Calculated properties

| compound | symmetry | theory | formation energy [eV/atom] |
|---|---|---|---|
| NiTeO3 | P63 | r2SCAN+U | -1.19 |
| InNbW3Se8 | P63/mmc | DFT-r2SCAN | -0.66 |
| CuSc2Ti8N8 | C2 | DFT-r2SCAN | -1.61 |
| PbGe7O16 | P1 | DFT-r2SCAN | -1.60 |